At the SOGGA level, a Te$_{\mathrm{Cl}}$ center (2-fold site) in a sheet of PuCl$_3$ (plutonium(III) chloride) (1 in every 24 substituted) (remark: doubtful) shows a net spin magnetization integrated over the cell of 39 μ_B.

At the DFT (LDA) level, Cu$_4$I$_3$Cl in P$\bar{4}$3m shows a computed band gap E$_g$ of 1.33 eV.